DFT results

Q: What does r2SCAN+rVV10 on r2SCAN geometries give for cleavage fracture on (110) planes in MgO in Fm-3m, No. 225 (cleaved between atomic layers 1.48 Å apart, each surface terminated by both Mg and O) (remark: not checked against measurements)?
A: The relaxed work of separation (both faces together, in the 1×1 cell) is 5.40 J/m², the rigid work of separation (both faces together, unrelaxed) is 5.75 J/m² and the peak traction (in rigid separation, estimated at r2SCAN's peak opening) is 37.3 GPa.

Q: What does harmonic transition-state theory on RPBE//rev-vdW-DF2 give for CH$_3$N(CH)CH$_2$* dissociation to CH$_3$N(C)CH$_2$* + H* at the (111) surface of iridium?
A: The log10 of the forward rate constant in s⁻¹ (200 °C) is 6.5, the log10 of the forward rate constant in s⁻¹ (300 °C) is 7.8, the log10 of the forward rate constant in s⁻¹ (400 °C) is 8.6 and the log10 of the backward rate constant in s⁻¹ (300 °C, per site at unit coverages) is 6.8.

Task: estimate the r2SCAN+rVV10 result for an inhibitor layer of trimethoxy(phenyl)silane (bound by SiPh(OMe)3 → SiC9H13O3* + ½ H2) on Cu(111) (clean surface) (supercell area of 1.48 nm²) (remark: this method missed its lab check on layers' densities and losses; the full layer is unfavourable at 200 °C and 100 Pa; this layer may not form).
Answer: saturation coverage (until sites run out or further molecules gain over 0.5 eV less than the first) 2.0 molecules per nm²

Task: estimate the RPBE result for a 3-atom Ag cluster on Ta(110) (lowest form found, unreacted with the surface) (remark: the same calculation in r2SCAN+rVV10 missed its lab check).
Answer: binding energy per atom against isolated adatoms (positive if bound) -0.04 eV, energy to detach one atom as an isolated adatom -0.05 eV, energy per atom relative to the bulk metal -0.54 eV and binding energy per atom against free atoms (positive if bound) 2.56 eV

Q: What does PBE0-D3(BJ)//ωB97X-D3(BJ) give for the gas-phase dissociation CrOF4 → CrF4 + O (remark: not checked against measurements; the double hybrid and the other functionals disagree)?
A: The bond dissociation energy at 0 K is 1.31 eV.

Task: estimate the rev-vdW-DF2 result for the band of the N-H stretch of NH bonded to three Ti (12 modes per cell) on TiN(111), with a full layer of NH in the places of the next N (0.9 nm² cell) (remark: not checked against measurements; an idealized termination).
Answer: infrared intensity (per cell, field normal to the surface) 0.5 km/mol

Q: What does transition-state theory on PBE0-D3(BJ) give for the gas-phase reaction IrCl(PF3)2 + H2 → IrH(PF3)2 + HCl (remark: not checked against measurements; the saddle lies below the separated products; oxidative addition wasn't searched)?
A: The log10 of the rate per molecule in s⁻¹ under 100 Pa of the co-reactant (200 °C) is -3.4, the log10 of the rate per molecule in s⁻¹ under 100 Pa of the co-reactant (300 °C) is -1.3 and the log10 of the rate per molecule in s⁻¹ under 100 Pa of the co-reactant (400 °C) is 0.2.

Q: What does transition-state theory on RPBE//r2SCAN+rVV10 give for the reaction S (adatom) + Si (top layer) → S (top layer) + Si (adatom) (an adatom's exchange into the top layer) on clean Si(001)-2×1, strained by −1.5% in its plane (2.29 nm² cell) (remark: not checked against measurements; a bare dimer is flat rather than buckled in some state)?
A: The log10 of the rate constant of crossing the barrier in s⁻¹ (400 °C) is 2.1, the log10 of the rate constant of crossing the barrier in s⁻¹ (600 °C) is 4.6, the log10 of the rate constant of crossing the barrier in s⁻¹ (800 °C) is 6.2 and the log10 of the rate constant of crossing the barrier in s⁻¹ (1000 °C) is 7.3.

Task: estimate the DD-PBE0 on r2SCAN+rVV10 geometries result for a coherent, periodic (111) multilayer of perovskite-phase SrTiO$_3$ and BaTiO$_3$ (2 and 2 cation planes in turn, stress-free, space group Cm) (remark: not checked against measurements).
Answer: theoretical band gap 3.56 eV

Task: estimate the transition-state theory on optB88-vdW//r2SCAN+rVV10 result for the reaction O-H* + MoCl5 → O-MoCl4* + HCl at a full inhibitor layer of (tert-butyl)(dimethylamino)dimethylsilane (bound by SiMe2(tBu)(NMe2) + H* → SiC6H15* + C2H7N; 2.1 per nm²) on a-SiO$_2$ slab with 4.1 surface OH per nm² (surface cell area 1.45 nm², p = 10 Pa) (remark: not checked against measurements; one patch of a glass that a learned potential made; the slab has a lower form; with estimated vibrations).
Answer: Arrhenius activation energy of the reaction from the adsorbed state (400 °C) 1.41 eV, log10 of the rate constant of the reaction from the adsorbed state in s⁻¹ (400 °C) 0.8, log10 of the reverse rate constant in s⁻¹ (400 °C) 8.0 and log10 of the reaction probability per collision (400 °C) -9.7

Q: What does DFT (r2SCAN) give for an O atom (bonded to 2 In, 1 Ga and 1 Zn; 2.85 Å from the defect) at an O vacancy (charge +2; the missing O was bonded to 1 In, 1 Ga and 2 Zn; nearest metals Zn at 2.0 Å, Zn at 2.3 Å, In at 2.6 Å, Ga at 2.9 Å and Ga at 3.2 Å) in amorphous indium gallium zinc oxide with an atomic ratio of In:Ga:Zn = 5:1:3 (remark: not checked against measurements; a learned potential made the glass; includes a lasting rearrangement of the glass; without the cell's charged background, about 0.2 eV higher per unit of positive charge; with the core hole its sign may differ)?
A: The initial-state O 1s binding-energy shift (relative to its element's mean in the defect-free film) is 0.23 eV and the initial-state O 1s binding-energy shift (relative to the same atom without the defect) is -0.03 eV.

Task: estimate the HSE06 on r2SCAN+rVV10 geometries result for layered hexagonal (held flat) GaN with Zn on 6.25% of the cation sites and Mo on 2.08% of the cation sites (stress-free, one quasi-random Ga44Zn3MoN48 cell) (remark: not checked against measurements).
Answer: energy relative to the wurtzite phase 429.7 meV per formula unit

Task: estimate the DFT (PBEsol) result for a substitutional Al atom ($\mathrm{Al_{C}}$) in C in Fd-3m, No. 227 (in the q = -1 charge state).
Answer: on-site force constant of Al (in any direction) 41.6 eV/Å²

Q: What does r2SCAN on HSE06 geometries give for interstitial Co ($\mathrm{Co_{i}}$) in wurtzite GaN in P6$_3$mc, No. 186 (charge +2, spin 3/2, about C3v symmetry, nucleus: Co with 3 N at 2.04 Å and 6 Ga at 2.32 to 2.58 Å, part of the defect and with the most spin)?
A: The net spin on the atom (in its Voronoi cell) is 2.392 electrons.

Task: estimate the transition-state theory on optB88-vdW//r2SCAN+rVV10 result for the reaction Ru(tmm)(CO)3 → Ru(tmm)(CO)2* + CO (Ru(tmm)(CO)3 = tricarbonyl(trimethylenemethane)ruthenium) at a full inhibitor layer of bis(dimethylamino)dimethylsilane (bound by SiMe2(NMe2)2 + H* → SiC4H12N* + C2H7N; 1.7 per nm²) on a-HfO$_2$ slab with 6.7 surface OH per nm² (surface cell area 1.19 nm², p = 10 Pa) (remark: not checked against measurements; one patch of a glass that a learned potential made; with estimated vibrations).
Answer: Arrhenius activation energy of the reaction from the adsorbed state (250 °C) 1.94 eV, log10 of the rate constant of the reaction from the adsorbed state in s⁻¹ (250 °C) -5.5, log10 of the reverse rate constant in s⁻¹ (250 °C) 12.0, Arrhenius activation energy of desorption of the gaseous product (250 °C) 0.17 eV, log10 of the rate constant of desorption of the gaseous product in s⁻¹ (250 °C) 12.3 and log10 of the reaction probability per collision (250 °C) -17.6

Task: estimate the rev-vdW-DF2 result for an adlayer of dmap on Ni/Si-terminated NiSi(010) (axes b < a < c) (1.16 nm² cell, dmap: 1-dimethylamino-2-propoxide) (remark: not checked against measurements).
Answer: mean formation energy per adsorbate (0.9 per nm², against CH4(g), H2O(g), NH3(g) and H2(g)) 2.33 eV, mean formation energy per adsorbate (1.7 per nm², against CH4(g), H2O(g), NH3(g) and H2(g)) 2.48 eV, mean formation energy per adsorbate (2.6 per nm², against CH4(g), H2O(g), NH3(g) and H2(g)) 2.73 eV, mean formation energy per adsorbate (3.5 per nm², against CH4(g), H2O(g), NH3(g) and H2(g)) 3.01 eV and mean formation energy per adsorbate (4.3 per nm², against CH4(g), H2O(g), NH3(g) and H2(g)) 3.47 eV

Q: What does rev-vdW-DF2//r2SCAN+rVV10 give for the reaction Hf(OtBu)4 → Hf(OtBu)3* + OtBu* (Hf(OtBu)4 = tetrakis(tert-butoxo)hafnium) at a full inhibitor layer of pyridine (bound by pyridine → C5H4N* + ½ H2; 4.7 per nm²) on W(110) (clean surface) (supercell area of 1.48 nm²) (remark: not checked against measurements; a structure isn't fully relaxed; from a constrained structure, not a true saddle; the inhibitors move aside, over an unknown barrier)?
A: The transition-state energy (relative to the separated reactants) is 4.66 eV, the activation barrier (from the adsorbed state) is 5.45 eV and the shift of the transition-state energy by the inhibitor (inhibited less uninhibited surface, each at its best site) is 6.89 eV.

Task: estimate the r2SCAN+rVV10 result for the Ruddlesden-Popper phase Sr$_3$Hf$_2$O$_7$ ((001) film at 0% biaxial strain, space group Cmc21) (remark: not checked against measurements).
Answer: mean bond length of Sr 2.637 Å, shortest bond of Sr 2.430 Å, effective coordination number of Sr 7, largest displacement of Sr from its ideal site 0.18 Å, mean bond length of Hf 2.076 Å and shortest bond of Hf 2.064 Å

Q: What does LC-ωPBE-D3(BJ)/SMD//B3LYP-D4 give for the H$_3$O⁺-assisted cleavage of the Si–N bond of SiF$_3$-NHSiH$_3$ (a Si3N4 model cluster) by H$_3$PO$_4$ in water (3 extra explicit H2O, [preassociated etchant] = 1 M, associative mechanism) (remark: this method missed its lab check; the change with temperature is unreliable; ωB97M-V's Si-N barriers are far below those from measured etch rates)?
A: The log10 of the Eyring rate per bond in s⁻¹ (80 °C, 1 mol/L of preassociated etchant) is 4.3 and the log10 of the Eyring rate per bond in s⁻¹ (160 °C, 1 mol/L of preassociated etchant) is 6.1.

Task: estimate the RPBE//rev-vdW-DF2 result for atomic I adsorbed on Al-terminated γ-TiAl(110) (A = 1.37 nm²) (remark: not checked against measurements; the surface itself rearranges).
Answer: mean formation energy per adsorbate (4.4 per nm², against I2(g)) -1.11 eV, mean formation energy per adsorbate (5.1 per nm², against I2(g)) -1.06 eV, mean formation energy per adsorbate (6.6 per nm², against I2(g)) -1.04 eV and mean formation energy per adsorbate (7.3 per nm², against I2(g)) -0.95 eV

Task: estimate the PBE0-D3(BJ) on r2SCAN+rVV10 geometries result for one CO molecule in OSG (SiCOH) with a Si-CH$_2$-Si to Si-O-Si ratio of 1:3 (Si$_{32}$C$_{16}$O$_{48}$H$_{32}$ cell) (site of lowest insertion energy in one supercell, nearest atom of the unperturbed glass 3.26 Å from its center, tightest contact O–H 3.07 Å) (remark: not checked against measurements; the glass is a bond-switching model).
Answer: solution energy (from the free gas, negative if bound) -0.30 eV

Q: What does optB88-vdW//rev-vdW-DF2 give for the reaction cyclo[C(C)CHCHC(CC)CHCH]* → CHCHC(CC)CHCHCC* on Ru(0001) (remark: the same calculation in rev-vdW-DF2 missed its lab check)?
A: The activation barrier from the adsorbed reactant is 1.28 eV.

Q: What does PBE0-D3(BJ) give for the gas-phase reaction ZrCl3(NEt2) → ZrCl3(NHEt) + C2H4 (remark: not checked against measurements)?
A: The reaction enthalpy at 298 K is 98.1 kJ/mol and the reaction entropy at 298 K and 1 bar is 170 J/(mol K).

Task: estimate the HSE06-D3(BJ)//r2SCAN+rVV10 result for the reaction Mo(PhEt)2 → Mo(PhEt)* + PhEt (Mo(PhEt)2 = bis(ethylbenzene)molybdenum) at a full inhibitor layer of acetic acid (bound by AcOH + NH2* → C2H3O2* + NH3; 4.3 per nm²), less one molecule per cell, on NH$_2$/NH-terminated amorphous Si$_3$N$_4$ (4.3 NH$_2$/nm², 4.3 NH/nm²) (supercell area of 1.16 nm²) (remark: not checked against measurements; its edge-sharing tetrahedra may be unusually reactive; one patch of a glass that a learned potential made; other bonds change too; the slab has a lower form).
Answer: reaction energy (from the separated reactants to the separated products) 0.87 eV